According to r²SCAN+rVV10, the reaction O-Co(C5H5)* + H2O → O-Co(OH)* + CpH (co-reactant's ligand exchange; following O-H* + CoCp2 → O-Co(C5H5)* + CpH; the grafted Co is bonded to one O and two OH of the surface) on (0001)-oriented α-Al2O3 with a hydroxylated surface, 15.3 bridge-bonded OH per nm² (lateral cell area of 1.37 nm²) (remark: not checked against measurements; the reference surface isn't in its lowest form; the reference surface relaxed to a lower form; the surface rearranged as it relaxed) has an adsorption energy before reaction (negative if bound) of -0.70 eV, a reaction energy (from the separated reactants to the separated products) of 0.92 eV, a reaction energy (from the separated reactants to the adsorbed products, before desorption) of 0.23 eV and a desorption energy of the gaseous product of 0.68 eV.
At the r²SCAN+rVV10 level, the reaction AlCH3(g) + H* → AlH(CH3)* (insertion in a surface bond) at a surface C atom at a step's edge on hydrogen-covered (0001) face of 4H-SiC with bilayer-high surface steps (lateral cell area of 2.62 nm²) (remark: not checked against measurements) shows an adsorption energy before reaction (negative if bound) of -0.32 eV and a reaction energy (from the separated reactants to the product) of -1.46 eV.
At the HSE06-D3(BJ)//r²SCAN+rVV10 with a CCSD(T) cluster correction level, the etch step (*O)2SiCl2 + Cl2(g) → (*O)SiCl3 + *OCl (Cl2 breaking the Si-O back bond; once the site has reacted with 1 HCl) on amorphous SiO2 with 4.1 OH per nm² (at the Si that starts bonded to O at 1.60, O at 1.61, Cl at 2.03 and Cl at 2.04 Å, whose 1.61 Å bond breaks, 1.45 nm² cell) (remark: not checked against measurements; one patch of a glass that a learned potential made; one site of one small amorphous model; the surface is metastable, as it has a lower form) shows an adsorption energy before reaction (negative if bound) of -0.45 eV and a reaction energy (from the separated reactants to the product) of 1.08 eV.
At the rev-vdW-DF2//r²SCAN+rVV10 level, the ligand transfer F* + Zn(CH3)2 → CH3* + ZnF(CH3), which hands CH3 to a top Zr atom (originally bonded to 6 F) on β-ZrF4(-111) (1.80 nm² cell) (remark: not checked against measurements) shows an adsorption energy before reaction (negative if bound) of -0.39 eV, a reaction energy (from the separated reactants to the separated products) of 1.33 eV, a reaction energy (from the separated reactants to the adsorbed products, before desorption) of 0.39 eV and a desorption energy of the gaseous product of 0.93 eV.
At the rev-vdW-DF2//r²SCAN+rVV10 level, the etch step Cl(g) → Cl (on its neighbour Si), with none of the surface's bonds parted (the first reaction of Cl• near the Si-Si back bond of (*GeCl)(*Si)2SiCl) on Si0.5Ge0.5(100)-(2×1) with one Cl per dimer atom (near the site: one Si atom starts bonded to Si at 2.35, Ge at 2.38, Ge at 2.40, Ge at 2.40 Å, 1.22 nm² cell) (remark: not checked against measurements; one random arrangement of the alloy; without the halogen atom's spin-orbit coupling) shows an adsorption energy before reaction (negative if bound) of -0.44 eV.
At the RPBE//r²SCAN+rVV10 level, the etch step (*N)(*O)2SiF + HF(g) → (*N)(*O)SiF2 + *OH (HF breaking the Si-O back bond) on amorphous Si2N2O surface bearing 1.7 NH2 groups, 3.4 OH groups and 3.4 NH groups per square nanometer (initial Si coordination: F 1.59, O 1.62, O 1.62, N 1.70 Å, 1.62 Å bond broken, cell area 1.18 nm²) (remark: not checked against measurements; one patch of a glass that a learned potential made; one site of one small amorphous model; the surface is metastable, as it has a lower form) shows an adsorption energy before reaction (negative if bound) of -0.48 eV and a reaction energy (from the separated reactants to the product, at the best site found) of -0.04 eV.
According to r²SCAN+rVV10, the etch step (*Ge)3GeH + MeOH(g) → (*Ge)3Ge(OCH3) + H2(g) (MeOH replacing H) on Ge(111) surface with each topmost Ge atom bonded to one H atom (1.25 nm² slab model) (remark: not checked against measurements) has an adsorption energy before reaction (negative if bound) of -0.21 eV, a reaction energy (from the separated reactants to the separated products) of -0.14 eV, a reaction energy (from the separated reactants to the adsorbed products, before desorption) of -0.19 eV and a desorption energy of the gaseous product of 0.05 eV.
At the r²SCAN+rVV10 level, the reaction O-H* + GeBr4 → O-GeBr3* + HBr (first ligand exchange) on (-111) surface of monoclinic HfO2, hydroxylated with 2.3 terminal and 2.3 bridging OH per nm² (lateral cell size 1.31 nm²) (remark: not checked against measurements; other bonds change too) shows an adsorption energy before reaction (negative if bound) of -1.21 eV, a reaction energy (from the separated reactants to the separated products) of -0.35 eV, a reaction energy (from the separated reactants to the adsorbed products, before desorption) of -0.86 eV and a desorption energy of the gaseous product of 0.52 eV.
According to rev-vdW-DF2//r²SCAN+rVV10, the ligand transfer F* + SiCl2(CH3)2 → Cl* + SiFCl(CH3)2, which hands Cl to a top Y atom (originally bonded to 3 O and 3 F) on fluorinated Y2O3(111) surface of the bixbyite phase at a F coverage of 3.1 nm⁻² (A = 1.94 nm² per surface cell) (remark: not checked against measurements; the reagent may bind far more strongly at the surface's O) has an adsorption energy before reaction (negative if bound) of -0.68 eV.
According to rev-vdW-DF2//r²SCAN+rVV10, the reaction AsH3(g) + CH3* → AsH2* + CH4(g) (exchange with a surface group; the molecule's H atom bonds to the surface group's C atom, and the rest of the molecule stays on the surface) at a surface In atom on otherwise uncovered (110) surface of InSb (adjacent Sb-H group, surface supercell of 1.80 nm²) (remark: not checked against measurements) has an adsorption energy before reaction (negative if bound) of -0.45 eV, a reaction energy (from the separated reactants to the separated products) of -0.94 eV, a reaction energy (from the separated reactants to the adsorbed products, before desorption) of -1.11 eV and a desorption energy of the gaseous product of 0.16 eV.
According to ωB97M-V//r²SCAN+rVV10, the ligand transfer F* + TiCl4 → Cl* + TiFCl3, which hands Cl to a top Sn atom (originally bonded to 6 F; already with 1 Cl in place of as many F) on SnF4 (001) (A = 1.65 nm² per surface cell) (remark: not checked against measurements) has an adsorption energy before reaction (negative if bound) of -0.42 eV, a reaction energy (from the separated reactants to the adsorbed products, before desorption) of 0.20 eV and a reaction energy (from the separated reactants to the separated products, in the surface's lowest form found) of 0.42 eV.
At the r²SCAN+rVV10 level, the etch step CCl4(g) → CCl3 (on 2 Mg) + Cl (on 2 Mg), where the CCl3 is held only through its Cl, with no bond from its C to the surface (CCl4 breaking its C-Cl bond) on bare MgO(100) (1.41 nm² cell) (remark: not checked against measurements) shows an adsorption energy before reaction (negative if bound) of -0.54 eV.
At the rev-vdW-DF2//r²SCAN+rVV10 level, the reaction GaCl3(g) + H* → GaCl2* + HCl(g) (exchange with a surface group; the molecule's Cl atom bonds to the surface group's H atom, and the rest of the molecule stays on the surface) at a surface N adatom on H-terminated InN(0001)-(2×2) with N adatoms (lateral cell area of 1.30 nm²) (remark: not checked against measurements) shows an adsorption energy before reaction (negative if bound) of -2.67 eV and a reaction energy (from the separated reactants to the separated products) of 0.20 eV.
At the HSE06-D3(BJ)//r²SCAN+rVV10 level, the reaction OH* + EtOH → OEt* + H2O (surface group's replacement) on hydroxylated wurtzite ZnO(0001), OH_br density = 5.6 nm⁻² (br = bridging) (lateral cell area of 1.08 nm²) (remark: not checked against measurements; a more strongly bound state lies off this path; the polar slab has an unscreened field) shows an adsorption energy before reaction (negative if bound) of -1.01 eV.
At the RPBE//r²SCAN+rVV10 level, the reaction O-H* + SnBr4 → O-SnBr3* + HBr (first ligand exchange) on hydroxylated rutile SnO2(110) with terminal OH at 4.7 nm⁻² and bridging OH at 4.7 nm⁻² (lateral cell area of 1.29 nm²) (remark: not checked against measurements; sensitive to the slab's thickness) shows an adsorption energy before reaction (negative if bound) of 0.71 eV, a reaction energy (from the separated reactants to the separated products) of 1.10 eV, a reaction energy (from the separated reactants to the adsorbed products, before desorption) of 1.17 eV and a desorption energy of the gaseous product of -0.07 eV.
According to HSE06-D3(BJ)//r²SCAN+rVV10 with a ωB97M-V cluster correction, the reaction N-H* + InEt3 → N-InEt2* + C2H6 (first ligand exchange) on β-Si3N4(0001) surface with 6.0 NH2/nm² and 6.0 NH/nm² (lateral cell size 1.50 nm²) (remark: not checked against measurements) has an adsorption energy before reaction (negative if bound) of -1.32 eV, a reaction energy (from the separated reactants to the separated products) of -1.04 eV, a reaction energy (from the separated reactants to the adsorbed products, before desorption) of -1.34 eV and a desorption energy of the gaseous product of 0.31 eV.